Simulation summary

Task: estimate the r²SCAN result for tetragonal BaAg$_{9}$In$_{4}$ intermetallic [I4/mcm, tetragonal].
Answer: NN Ag–In separation 2.80 Å, first-neighbor distance r(Ag–Ag) 2.81 Å and NN Ba–In separation 3.87 Å

Task: estimate the r2SCAN shifted to the HSE06 gap result for rhombohedral LiAc$_{2}$IrO$_{6}$ (lithium actinium iridium oxide) [R-3, rhombohedral].
Answer: refractive index in the long-wavelength limit 3.18, electronic part of the relative permittivity (ε$_{el}$) 10.1, n(589 nm) 0.11, Δn (long-wavelength limit) 0.424, birefringence at a wavelength of 589 nm 0.106 and lowest photon energy with direct absorption coefficient α$_{dir}$ ≥ 1 μm⁻¹ 1.35 eV